DFT results

amorphous InGaZnO4 of low density (4.75 g/cm³), O atom (bonded to 1 In and 2 Ga; to 1 In, 1 Ga and 1 Zn without the defect; 2.60 Å from the defect) at an O vacancy (charge +2; the missing O was bonded to 1 In, 1 Ga and 1 Zn; nearest metals Ga at 2.1 Å, In at 2.5 Å, Zn at 2.5 Å, In at 3.3 Å and Ga at 3.4 Å) by DFT-r2SCAN (remark: not checked against measurements; a learned potential made the glass; without the cell's charged background, about 0.2 eV higher per unit of positive charge; with the core hole its sign may differ) → initial-state O 1s binding-energy shift (relative to its element's mean in the defect-free film) 0.18 eV, initial-state O 1s binding-energy shift (relative to the same atom without the defect) 0.33 eV
non-crystalline In–Ga–Zn oxide with [In]:[Ga]:[Zn] = 4:2:3, O atom (bonded to 2 In and 1 Ga; to 3 In and 1 Ga without the defect; 3.75 Å from the defect) at interstitial H (charge -1; as a hydroxyl; nearest metals Zn at 2.4 Å, Ga at 2.5 Å, Zn at 3.0 Å, In at 3.2 Å and Ga at 3.3 Å) by DFT-r2SCAN (remark: not checked against measurements; a learned potential made the glass; it may ionize in a larger cell; metals trap two of the electrons, and in HSE06 such forms are almost never as stable as charge +1; includes a lasting rearrangement of the glass; without the cell's charged background, about 0.2 eV higher per unit of positive charge; with the core hole its sign may differ) → initial-state O 1s binding-energy shift (relative to its element's mean in the defect-free film) -0.17 eV, initial-state O 1s binding-energy shift (relative to the same atom without the defect) -0.71 eV
amorphous In-Ga-Zn oxide (In:Ga:Zn = 1:2:1), O atom (bonded to 3 Ga; 2.92 Å from the defect) at an O vacancy (charge +2; the missing O was bonded to 3 Ga; nearest metals Ga at 2.0 Å, Ga at 2.1 Å, Ga at 2.2 Å, Zn at 2.7 Å and Zn at 3.1 Å) by DFT-r2SCAN (remark: not checked against measurements; a learned potential made the glass; without the cell's charged background, about 0.2 eV higher per unit of positive charge; with the core hole its sign may differ) → initial-state O 1s binding-energy shift (relative to its element's mean in the defect-free film) 0.12 eV, initial-state O 1s binding-energy shift (relative to the same atom without the defect) 0.25 eV
non-crystalline In–Ga–Zn oxide with [In]:[Ga]:[Zn] = 2:1:2, O atom (bonded to 2 Ga and 1 Zn; 3.21 Å from the defect) at an O vacancy (charge 0; the missing O was bonded to 1 In, 1 Ga and 2 Zn; nearest metals Zn at 1.6 Å, Ga at 1.8 Å, Zn at 1.8 Å, In at 2.9 Å and Zn at 3.4 Å) by DFT-r2SCAN (remark: not checked against measurements; a learned potential made the glass; with the core hole its sign may differ) → initial-state O 1s binding-energy shift (relative to its element's mean in the defect-free film) 0.28 eV, initial-state O 1s binding-energy shift (relative to the same atom without the defect) 0.04 eV
amorphous In-Ga-Zn oxide (In:Ga:Zn = 4:1:1), O atom (bonded to 4 In; to 3 In and 1 Zn without the defect; 2.55 Å from the defect) at interstitial H (charge -1; as H on metal; nearest metals Zn at 1.7 Å, In at 2.1 Å, Ga at 2.2 Å, In at 3.2 Å and In at 3.7 Å) by DFT-r2SCAN (remark: not checked against measurements; a learned potential made the glass; usually not the lowest form at this charge; includes a lasting rearrangement of the glass; without the cell's charged background, about 0.2 eV higher per unit of positive charge; with the core hole its sign may differ) → initial-state O 1s binding-energy shift (relative to its element's mean in the defect-free film) -0.30 eV, initial-state O 1s binding-energy shift (relative to the same atom without the defect) -0.20 eV
amorphous In-Ga-Zn oxide (In:Ga:Zn = 1:1:4), O atom (bonded to 2 In and 1 Zn; 3.18 Å from the defect) at an O vacancy holding one H (charge +1; as H on metal; the missing O was bonded to 4 Zn; nearest metals Zn at 1.9 Å, Zn at 2.1 Å, Zn at 2.4 Å, Zn at 2.8 Å and Zn at 2.9 Å) by DFT-r2SCAN (remark: not checked against measurements; a learned potential made the glass; without the cell's charged background, about 0.2 eV higher per unit of positive charge; with the core hole its sign may differ) → initial-state O 1s binding-energy shift (relative to its element's mean in the defect-free film) 0.11 eV, initial-state O 1s binding-energy shift (relative to the same atom without the defect) -0.22 eV
non-crystalline In–Ga–Zn oxide with [In]:[Ga]:[Zn] = 2:1:1, O atom (of a hydroxyl; neighbours In at 2.27 Å (which has 6 O), In at 2.27 Å (5 O), In at 2.40 Å (5 O); H at 0.987 Å; 0.99 Å from the defect) at an O vacancy holding two H (charge +2; as one H on metal and a hydroxyl; the missing O was bonded to 3 In; nearest metals In at 1.9 Å, In at 2.1 Å, In at 2.3 Å, In at 3.1 Å and Ga at 3.3 Å) by DFT-r2SCAN (remark: not checked against measurements; a learned potential made the glass; without the cell's charged background, about 0.2 eV higher per unit of positive charge; with the core hole its sign may differ) → initial-state O 1s binding-energy shift (relative to its element's mean in the defect-free film) 1.03 eV, initial-state O 1s binding-energy shift (relative to the same atom without the defect) 1.27 eV
non-crystalline In–Ga–Zn oxide with [In]:[Ga]:[Zn] = 3:1:1, O atom (bonded to 3 In and 1 Ga; 2.78 Å from the defect) at an O vacancy holding one H (charge -1; as H on metal; the missing O was bonded to 2 In and 2 Zn; nearest metals Ga at 1.6 Å, In at 1.6 Å, Zn at 2.1 Å, Ga at 3.2 Å and Zn at 3.4 Å) by DFT-r2SCAN (remark: not checked against measurements; a learned potential made the glass; it may ionize in a larger cell; metals trap two of the electrons, and in HSE06 such forms are almost never as stable as charge +1; without the cell's charged background, about 0.2 eV higher per unit of positive charge; with the core hole its sign may differ) → initial-state O 1s binding-energy shift (relative to its element's mean in the defect-free film) -0.15 eV, initial-state O 1s binding-energy shift (relative to the same atom without the defect) -0.01 eV